Simulation summary

Task: estimate the r2SCAN+rVV10 result for fluorite CaF₂ (111) deposited on tetragonal SrAu₂O₄ (110).
Answer: work of separation 0.919 J/m², shortest distance across 2.03 Å and interface dipole -0.604 eV

Q: What does r2SCAN+rVV10 give for rhombohedral Ti₈C₅ (011̄2) deposited on fcc Au (100), lattice match 4?
A: The work of separation is 3.72 J/m², the shortest distance across is 2.21 Å and the contact potential is -1.01 eV.

Q: What does r2SCAN+rVV10 give for orthorhombic Ta₃S₂ (010) deposited on hexagonal WC (101̄1)?
A: The work of separation is 1.64 J/m², the shortest distance across is 2.41 Å and the contact potential is 0.708 eV.

Q: What does r2SCAN+rVV10 give for Fm-3m Al(111) on R-3m Y2C(0001)?
A: The work of separation is 2.38 J/m², the shortest distance across is 3.05 Å and the contact potential is 0.0250 eV.

Task: estimate the r2SCAN+rVV10 result for hexagonal GdInO₃ (112̄0) deposited on hexagonal MoTe₂ (0001).
Answer: work of separation 0.442 J/m², shortest distance across 2.98 Å and interface dipole 0.452 eV

Task: estimate the r2SCAN+rVV10 result for cubic MgAg (111) deposited on L12 NbRh₃ (111), lattice match 2.
Answer: work of separation 2.87 J/m², shortest distance across 2.58 Å and contact potential -1.57 eV

Q: What does r2SCAN+rVV10 give for Ni(111) on Y2SiO5(001) (X2 oxyorthosilicate structure) (remark: this method failed a lab check: a work of adhesion's change between two substrates)?
A: The work of separation is 1.16 J/m², the work of adhesion (at most twice the metal's surface energy) is 1.16 J/m² and the contact angle is 122 degrees.

Task: estimate the r2SCAN+rVV10 result for P6/mmm YSi2(10-11) on Im-3m W(110).
Answer: work of separation 3.77 J/m², shortest distance across 2.47 Å and contact potential -0.775 eV

Task: estimate the r2SCAN+rVV10 result for cubic SrCl₂ (111) deposited on cubic BaSnO₃ (100).
Answer: work of separation 0.492 J/m², shortest distance across 2.56 Å and interface dipole 0.323 eV

Task: estimate the r2SCAN+rVV10 result for rock-salt LuN (100) deposited on orthorhombic InGaN₂ (010) [wurtzite (10-10)].
Answer: work of separation 1.40 J/m², shortest distance across 2.30 Å and interface dipole -0.869 eV

Q: What does r2SCAN+rVV10 give for cubic CdTe (110) deposited on zircon-type CaCrO₄ (100)?
A: The work of separation is 0.437 J/m², the shortest distance across is 2.38 Å and the interface dipole is 0.0637 eV.

Task: estimate the r2SCAN+rVV10 result for rock-salt MgO (100) deposited on orthorhombic LaAsTe (101).
Answer: work of separation 0.452 J/m², shortest distance across 2.49 Å and interface dipole -1.03 eV

Q: What does r2SCAN+rVV10 give for the Pd (111)–rock salt-type LiCl (110) interface (remark: this method failed a lab check: a work of adhesion's change between two substrates)?
A: The work of separation is 0.750 J/m², the work of adhesion (at most twice the metal's surface energy) is 0.751 J/m² and the contact angle is 127 degrees.

Q: What does r2SCAN+rVV10 give for Pm-3m KNiF3(100) on Fd-3m C(100)?
A: The work of separation is 1.54 J/m² and the shortest distance across is 1.45 Å.

Task: estimate the r2SCAN+rVV10 result for cubic Rb₂S (110) deposited on cubic CoAl₂O₄ (110), lattice match 2.
Answer: work of separation 1.11 J/m², shortest distance across 2.26 Å and interface dipole -2.38 eV

Q: What does r2SCAN+rVV10 give for Fm-3m YP(100) on Fm-3m Au(100)?
A: The work of separation is 1.73 J/m², the shortest distance across is 2.49 Å and the contact potential is -1.07 eV.